Within LDA, BaSr2RuSb2O6 [#156] is found to have a density of states within about 0.4 eV of the Fermi energy of 0.357 states/eV per atom. Within PBEsol, Mn5B2Ga [#140] is found to have a density of states within about 0.4 eV of the Fermi energy of 0.855 states/eV per atom, a spin polarisation of the electronic states near the Fermi level of 19.17 % and a maximum spin magnetic moment on a single atom of 1.403 Bohr magnetons.